FeTi2Ga2 (P4/mbm); DFT-r2SCAN; net magnetic moment μ: 0.24 Bohr magnetons per atom
PtCu4In (P-6m2); DFT-PBEsol; density: 11.37 g/cm3; mean NN distance: 2.488 Å; a: 4.305 Å; c: 5.135 Å; average Cu-site bond length (first coordination sphere): 2.723 Å
tetragonal Cs₂HAuBr₆ (No. 139); DFT-HSE06; computed VBM–CBM gap: 2.32 eV
TaNbCo2Si4 (P-4m2); DFT-HSE06 (remark: doubtful: it includes the strain energy of another functional's geometry); formation energy from the elements: -0.13 eV per atom
rhombohedral BiY₂SbO₆ (No. 146); DFT-HSE06 (remark: doubtful); volume per atom: 17.8 Å3/atom
rhombohedral Cd₄Sn₃S₃Se₄ (No. 160); PET-OMat-S (machine-learned potential); formation energy from the elements: -0.46 eV per atom
rhombohedral ordered Zr₀.₂₅Ti₀.₇₅Se₂ (No. 166); N12; DOS within ~0.4 eV of EF: 0.321 states/eV per atom
BaCaHgP2 (P1), P1 order with 57% unlike pairs; PET-MAD-S 1.6+D3(BJ) (machine-learned potential); volume per atom: 26.3 Å3/atom